Formula & Theory & Remark & Thermodynamic threshold energy at 0 K [eV] \\
\hline
gas-phase dissociative ionization e⁻ + SiMe2(NEt2) → SiMe(NEt2)⁺ + CH3 + 2 e⁻ & PBE0-D3(BJ)//ωB97X-D3(BJ) & not checked against measurements & 9.37 \\
gas-phase ion-pair formation e⁻ + ZnMe(StBu) → Zn(StBu)⁺ + CH3⁻ + e⁻ & PBE0-D3(BJ)//ωB97X-D3(BJ) & not checked against measurements & 10.58 \\
gas-phase dissociative ionization e⁻ + Ru(CO)4(SMe2) → Ru(CO)4 + Me2S⁺ + 2 e⁻ & B2GP-PLYP-D3(BJ)//ωB97X-D3(BJ) & not checked against measurements & 9.78 \\
the gas-phase dissociative ionization e⁻ + SnH3(OiPr) → SnH2(OiPr)⁺ + H + 2 e⁻ & PBE0-D3(BJ)//ωB97X-D3(BJ) & not checked against measurements & 10.13 \\